{"formula": "W4S7Se", "sg": "P3m1", "xc": "GFN1-xTB (tight binding)", "hole effective mass (harmonic mean over directions) [mₑ]": 0.757}
{"formula": "ScGaN2", "sg": "P3m1", "case": "+4.5% biaxial strain in the (11-20) plane, other dimensions held", "xc": "WC", "remark": "doubtful", "hole effective mass (harmonic mean over directions) [mₑ]": 0.962}